Formula, Space group, System, Theory, Calculated direct band gap [eV]
trigonal ordered In0.5Sc0.5N, "P3m1, no. 156", "(11-20) facet, d_slab = 7.1 Å", hybrid DFT (HSE06), 2.507